TcNiAcO6 [P312, #149] by r2SCAN+U → VBM offset between the two spin channels 0.50 eV, width of the fully spin-polarized energy window above the CBM 0.14 eV
CuCoMnO4 [P4122] by r2SCAN+U → VBM offset between the two spin channels 0.28 eV, width of the fully spin-polarized energy window above the CBM 0.89 eV
Mo2O2(PO4)(P2O7) [P-1] by r2SCAN+U → VBM offset between the two spin channels 1.41 eV, width of the fully spin-polarized energy window above the CBM 0.02 eV
KCrC2O6 [R-3, #148] by r2SCAN+U → VBM offset between the two spin channels 0.49 eV, width of the fully spin-polarized energy window above the CBM 0.69 eV